Simulation summary

Task: estimate the LC-ωPBE-D3(BJ)/SMD//B3LYP-D4 result for the H3PO4-promoted hydrolytic scission of the Si–O bond of Si(OH)2-O in the cyclic cluster Si(OH)2O(SiH2O)2 modelling strained SiO2, in water (3 further explicit waters, etchant at 1 mol/L, associative path) (remark: this method missed its lab check).
Answer: Gibbs energy change ΔG for forming the prereaction complex from the separated reactants at 25 °C 17.3 kJ mol⁻¹ and free-energy difference at 25 °C (first intermediate, an adduct, minus separated reactants) 53.3 kJ mol⁻¹

Q: What does r2SCAN+rVV10//rev-vdW-DF2 give for H loss from Si3H8* to give SiH3SiHSiH3* and H* on the Si-terminated (210) facet of HfSi (axis convention b < c < a) (remark: the same calculation in rev-vdW-DF2 missed its lab check; an adsorbate has partly split; the barrier may be too low, as DFT didn't follow the whole path)?
A: The transition-state energy relative to the adsorbed reactant is 0.76 eV.